First-principles data

- Sc₂Zr₃PbB₈Bi [#156], (0001) slab: r²SCAN specific surface energy 0.14 J m-2
- ZnBa₄O₅ [#44], (101) slab: r²SCAN specific surface energy 0.48 J m-2
- Zn₂GeTe₄ [#164], (0001) slab: r²SCAN+rVV10 specific surface energy 0.14 J m-2
- Ca2TeSe [P63/mmc], (10-13) surface: r²SCAN+rVV10 specific surface energy 0.77 J m-2
- Ca2Pd7Al [P4/mmm], (100) surface: r²SCAN specific surface energy 1.39 J m-2
- Ga₃₇Zn₁₇Nb₉Ti₉ [#71], (110) slab: r²SCAN specific surface energy 1.24 J m-2
- Be₃Cu [#160], (0001) slab: r²SCAN specific surface energy 2.30 J m-2
- wurtzite aluminum antimonide, (21-30) slab: r²SCAN+rVV10 specific surface energy 0.70 J m-2
- Sn₅InPt₃ [#44], (051) slab: r²SCAN specific surface energy 0.69 J m-2
- Cd₆HgTe₇ [#146], (14-50) slab: r²SCAN+rVV10 specific surface energy 0.36 J m-2
- ScBC [#194], (10-13) slab: r²SCAN specific surface energy 2.16 J m-2
- Sn₂₃Bi₂Sr₇O₃₂ [#1], (100) slab: r²SCAN (remark: may be polar) specific surface energy 0.38 J m-2
- Cs2Rb2PdTe2Cl2 [Pbam], (110) surface, another cut: r²SCAN+rVV10 specific surface energy 0.35 J m-2
- BiSn₁₂Cd₆Mg₆P₂₃ [#1], (001) slab: r²SCAN (remark: may be polar) specific surface energy 0.74 J m-2
- AgCu₄Hf [#216], (100) slab: r²SCAN specific surface energy 1.83 J m-2
- TaTiN₃ [#161], (01-15) slab: r²SCAN specific surface energy 1.70 J m-2
- Ba2CuInS4 [I-4], (103) surface: r²SCAN (remark: perhaps lowered by a distortion) specific surface energy 0.43 J m-2
- Ti₂Si [#71], (031) slab: r²SCAN specific surface energy 1.92 J m-2
- La2Hg5Ga3 [Cmmm], (010) surface: r²SCAN specific surface energy 0.36 J m-2
- Ir₂ZnS₄ [#62], (101) slab: r²SCAN specific surface energy 0.83 J m-2
- alpha-zirconium, (20-21) slab: r²SCAN specific surface energy 1.79 J m-2 [experimental value: Zr (α (hcp), P63/mmc): mean surface energy 1.9 J/m²]
- Pb₄Pt₃Pd [#194], (10-10) slab: r²SCAN specific surface energy 0.75 J m-2
- Ru₂Hf₂La₃CaO₁₂ [#1], (112) slab: r²SCAN specific surface energy 1.34 J m-2
- HfAl₄CSe₆ [#216], (110) slab: r²SCAN (remark: may be polar) specific surface energy 0.73 J m-2